crystal	symmetry	functional	result
LaAsS	Pnma, #62	HSE06	atomic volume 23.7 Å³ per atom
CsNbF6	R-3, #148	r2SCAN0	enthalpy of formation -3.50 eV/atom
V5O4(PO4)2	P1, #1	r²SCAN	atomic volume 10.3 Å³ per atom
MgCuGa	Pnma, #62	r²SCAN	modulus of elasticity in shear 33 GPa; Young's modulus 87 GPa
Na3CuFe2O6	C2/m	r2SCAN+U	density 4.39 g/cm3; decomposition energy (negative if stable) 53 meV per atom; N(EF) 0.28 per eV per atom
Cs2BeF4	F-43m	PBE	density 4.07 g/cm3; decomposition energy (negative if stable) 202 meV per atom; energy of cohesion 4.26 eV/atom
Li4Cr2TcO7	P1, #1	r2SCAN+rVV10	atomic volume 8.6 Å³ per atom
AgAsTeO6	R3, #146	r²SCAN	enthalpy of formation -0.96 eV/atom